DFT results

At the rev-vdW-DF2 level, the reaction CCHC(C)CO* → CCHCC* + CO* on Ru(10-11) (remark: this method missed its lab check) shows a forward activation barrier from the adsorbed reactant of 0.56 eV.